According to r2SCAN+SOC, the (10-11) surface plane of Pt4Ag (R-3m, no. 166) (9.5 Å thick) has a N(E) within ~0.2 eV of EF of 1.212 states/eV per atom.
At the optB86b-vdW level, Ir2Pt (I4/mmm) shows a calculated band gap of 0.00 eV.
According to DFT (r2SCAN), a neutral nitrogen vacancy (site 3 of 5) in Ga6N5As (Cm, no. 8) (24-atom cell, μi = μi(pure element)) has an energy of formation of 3.21 eV.
At the Stillinger-Weber (force field) level, Cd2Zn3S5 (C2, no. 5) shows a cell volume per atom of 21.7 A^3/atom.
According to DFT (r2SCAN), a neutral hafnium antisite on the indium site in Hf6PdIn2 (P-62m, no. 189) (27-atom cell, μi = μi(pure element)) has an energy of formation of 0.84 eV.
At the DFT (r2SCAN) level, cadmium at the tin position in cassiterite (SnO2) (1/8 substitution) shows an a-axis length of 4.785 Å, a lattice parameter c of 3.223 Å, a mean dopant-site bond length (CN = 6) of 2.160 Å and a change in average atomic volume of 1.742 %.
At the DFT-PBEsol level, a film with its surfaces parallel to the (100) planes of Pd7Ni5 (thickness ≈ 11 Å, Cu substituted for the outermost Ni) shows a magnetic moment per atom of 0.41 μB/atom.
According to HSEsol, Sr2Pt4CuAl3 (P-4m2, no. 115) has a N(E) within ~0.4 eV of EF of 0.374 states/eV per atom.
According to DFT (r2SCAN), ScZrSnC (P63mc, no. 186) has an a-axis length of 3.374 Å, a lattice parameter c of 14.71 Å, a theoretical density of 6.112 g/cm3, a mean distance to the closest neighbouring atom of 2.505 Å and a minimum atomic pair distance r_min of 2.296 Å.
According to HISS, the (10-10) surface of Mg2Cu3P (P63/mmc) (12.9 Å film) (remark: doubtful: it includes the strain energy of another functional's geometry) has a γ_surf of 1.03 J/m^2.
At the MACE-MPA-0 (machine-learned potential) level, MgSc2O (R3m, no. 160) shows an elastic stiffness constant C44 of 19.43 GPa, a Poisson's ratio (Voigt–Reuss–Hill average) of 0.314, a speed of sound (longitudinal, polycrystalline) of 6.366 km s⁻¹, a polycrystalline transverse sound velocity of 3.313 km s⁻¹ and a Debye temperature from elastic wave velocities of 427.1 K.
At the DFT-PBEsol level, the (100) surface plane of YMn2GeSi (I4mm, no. 107) (7.7 Å thick) shows a calculated band gap of 0.00 eV.